Computed values

[r2SCAN] Sr5Al6 (C2/m), (40-1) surface: surface energy per unit area = 0.5 J m-2
[r2SCAN] CaZrMn₄Si₄ (P4/mmm): volumetric mass density = 5.03 g/cm^3, signed distance to the hull of all other phases (positive above) = 44 meV/atom, E_coh per atom = 4.45 eV/atom, density of states at the Fermi energy = 0.36 per eV per atom
[strained cells' levels (r2SCAN, without spin-orbit coupling)] antiperovskite Ca₃BiN: deformation potential E_def of the valence band = 2.3 eV
[r2SCAN+U] Na₂CuFeO₄ (P2/m): volumetric mass density = 4.60 g/cm^3, signed distance to the hull of all other phases (positive above) = 27 meV/atom
[r2SCAN] La₂Cu₂Cd (Cmmm): spread of the SC gap Δ(k) over the FS (r2SCAN, incl. any SOC correction) = 40 %, intrinsic London penetration depth from r²SCAN, with any correction for spin-orbit coupling = 67 nm, r2SCAN superconducting coherence length in the clean limit, including any spin-orbit correction = 133 nm, λ⟨ω²⟩ = 64.1 meV², logarithmic moment ω_log of the Eliashberg spectral function at the r2SCAN level, after any spin-orbit correction = 7.3 meV
[r2SCAN+rVV10] Ba₂SbBr (R3̄m): volumetric mass density = 4.76 g/cm^3, signed distance to the hull of all other phases (positive above) = 28 meV/atom, E_coh per atom = 3.98 eV/atom
[r2SCAN+rVV10] (001) Ag₃Hg₂In₃Te₈ surface (P4̄): surface energy per unit area = 0.2 J m-2
[r2SCAN] Sc5MgIn2 (P4/mmm), (112) surface: surface energy per unit area = 1.2 J m-2
[r2SCAN+rVV10] TlSeS (C2): shear modulus μ = 10 GPa, Young's modulus of elasticity = 27 GPa
[r2SCAN+DMFT at 600 K with no U on the anions, paramagnetic, from the conductivity under 0.5 eV] MgIrO₄ (P2/c), double counting: following, bands: r2scan, kelvin: 600, wavelength: 633 (remark: as a metal, which may be false): DMFT plasma frequency from the optical conductivity below 0.5 eV = 3.11 eV
[r2SCAN] TiSi (titanium monosilicide) (Fm3̄m), (100) slab: workfunction = 4.6 eV
[r2SCAN+U with independent particles and r2SCAN+U's gap] Y₂W₂O₇ (C2/m): spread in the absorption edge across light polarizations = 0.18 eV, high-frequency dielectric constant ε∞ in the independent-particle approximation = 5.24, α(589 nm) = 7.24 per μm, photovoltaic efficiency limit for an absorber thickness of 30 nm = 8.0 %